| crystal | symmetry | system | functional | remark | result |
|---|---|---|---|---|---|
| bare (10-10) face of AlN | - | surface Al atom (bonded to 3 N and H; 0.1 Å below the adsorbate-free surface's top heavy atom) beside reacted SiHMe3 (split into C2H7Si (on Al and N) and CH3 (on Al)), adsorbate coverage of 1.08 per nm² | PBEsol ΔSCF on r2SCAN+rVV10 geometries | its lab check passed, but had no case like this; other products may be lower | core-level Al 2p3/2 binding-energy shift (relative to the substrate's own line) 0.37 eV |
| Mo adatom at a close-packed Cu(100) step | - | - | transition-state theory on RPBE with r2SCAN+rVV10's prefactor | the same calculation in r2SCAN+rVV10 missed its lab check on barriers; the adatom is metastable, as it's lower once it enters or rearranges the surface | rate per path of descending the step by a hop (25 °C) 0.17 s⁻¹; rate per path of descending the step by a hop (100 °C) 80 s⁻¹; rate per path of descending the step by a hop (250 °C) 89000 s⁻¹; rate per path of descending the step by a hop (400 °C) 4.3e+06 s⁻¹ |
| gaseous PbS2⁺ | - | doublet, cation of: lead disulfide | ωB97X-D3(BJ) | - | zero-point energy 0.064 eV |
| isolated slab with 8 metal-atom layers built from bulk ferroelectric Pca21 HfO2 in the (011) orientation | - | c-axis polarization, substitution of 2 F for one O on both sides of the slab (2 per side, cell area 37 Å²) | one-shot HSE06 on r2SCAN+rVV10 orbitals and geometries | not checked against measurements; the k-mesh can miss a band edge | ionisation energy (polarization's positive face) 8.82 eV; ionisation energy (polarization's negative face) 10.76 eV; electron affinity (polarization's positive face) 3.98 eV; electron affinity (polarization's negative face) 5.93 eV; theoretical band gap (counting any surface states) 4.8 eV |
| nickel-doped tetragonal Hf0.5Zr0.5O2 (space group P42/nmc) with Ni on 6.25% of its cation sites and compensating vacancies on 3.12% of its O sites | - | zero external stress, random alloy modelled by one Hf15Zr15Ni2O62 SQS | DFT-PBEsol | not checked against measurements | shortest edge of the pseudocubic cell 5.053 Å; middle edge of the pseudocubic cell 5.059 Å; longest edge of the pseudocubic cell 5.143 Å |
| F on O's site in amorphous InGaZnO4 (cooled at 3 K/ps) | - | at an O site originally bonded to Ga at 1.84 Å, In at 2.06 Å, In at 2.12 Å | HSE06 (relaxed in HSE06) | a learned potential made the glass; not checked against measurements; one site in one model | transition level below conduction band (+1/-1) -0.77 eV |
| Cu interstitial in a-Ru70Ta30 | - | seeded in the largest open-volume sites and relaxed, site-averaged | RPBE on r2SCAN geometries | not checked against measurements; a learned potential made the glass | solution energy (against bulk Cu) 0.39 eV; solution energy at the easiest hop's saddle (against bulk Cu) 1.68 eV |
| H adatom on Mo(110) precovered with 8.0 O atoms per nm² | - | surface cell area 1.12 nm² | rev-vdW-DF2 | this method missed its lab check on clean surfaces | formation energy (against H2(g)) -0.45 eV; change in adsorption energy from the clean surface (positive if weaker) 0.25 eV |
| gas-phase reaction Li(nacnac) → Li + nacnac | - | nacnac: N,N'-dimethyl-2,4-pentanediiminato | a collision-limit estimate on ωB97M-V//PBE0-D3(BJ) | not checked against measurements | log10 of an upper bound on the high-pressure rate constant in s⁻¹ (200 °C) -26.0; log10 of an upper bound on the high-pressure rate constant in s⁻¹ (300 °C) -18.4; log10 of an upper bound on the high-pressure rate constant in s⁻¹ (400 °C) -13.0 |
| SiC | F-43m, #216 | γ-line for a rigid shift of 1/2[1-10] on the (110) plane | DFT-r2SCAN | not checked against measurements | unstable stacking fault energy (relaxed only along the normal) 5384 mJ/m²; fraction of the slip at the energy's maximum (relaxed only along the normal) 0.5; greatest restoring stress (relaxed only along the normal) 56.00 GPa |
| transition state of the gas-phase reaction Hf(MeCp)2(CH3)2 + cyclo[CH2SiH2CH2SiH2] → Hf(CH2SiH2CH2SiH2CH3)(MeCp)2(CH3) | - | singlet path; second reactant: a molecular model of a carbosilane ring of two Si; surface modeled: a low-k organosilicate | ωB97X-D3(BJ) | another of the model's groups binds in the highest saddle, which may lie too low | magnitude of the imaginary frequency 168 cm-1; Hf-Si distance (additional bond between the two reactants) 3.07 Å; Hf-Si Mayer bond order (additional bond between the two reactants) 0.19; Hf-H distance (additional bond between the two reactants) 2.28 Å; Hf-H Mayer bond order (additional bond between the two reactants) 0.15; total Hirshfeld charge on the first reactant's atoms 0.19 e |
| C2H5NO2(aq) ⇌ H⁺(aq) + C2H4NO2⁻(aq) | - | ligand, in any protonation state: glycinate | r2SCAN-D4/SMD//B3LYP-D4 with 12 explicit outer waters | the method's mean absolute error on like measurements is 2.0 log units | pKa at 25 °C 7.3 |
| reactant complex of the gas-phase abstraction Ru(EtCp)(dmpd) + CH3 → Ru(cyclo[C(CHCH3)CHCHCHCH])(dmpd) + CH4 | - | doublet; dmpd: 2,4-dimethylpentadienyl | PBE0-D3(BJ)//ωB97X-D3(BJ) | not checked against measurements | enthalpy at 298 K relative to the separated reactants -2.4 kJ/mol |
| SiH overlayer on ZrSi2(021) (Si termination, c < a < b) | - | surface cell area 0.92 nm² | rev-vdW-DF2 | lies above a mixture of thinner and denser layers in rev-vdW-DF2 | work function (4.4 per nm²) 4.55 eV; mean Bader charge per adsorbate (4.4 per nm²) -0.16 e |
| gas-phase dissociative ionization e⁻ + SbH2(tBu) → SbH(tBu) + H⁺ + 2 e⁻ | - | - | ωB97M-V//ωB97X-D3(BJ) | not checked against measurements | thermochemical threshold energy at 0 K 16.25 eV |
| α-quartz SiO2(0001) with 9.7 geminal silanols per nm² | - | etch step (*O)2SiF2 + HCl(g) + H2O(g) → (*O)SiClF2 + *OH + H2O(g) (HCl breaking the Si-O back bond, with H2O as the proton's relay), 1.44 nm² cell | rev-vdW-DF2//r2SCAN+rVV10 | r2SCAN+rVV10 missed its lab check on barriers; a better way to the gas may need less; a higher saddle may lie on the way; a lower adsorbed state, with the proton already passed, may exist; the saddle covers only a later part of the step | overall barrier (largest rise from any state to a later one, desorption included) 1.73 eV |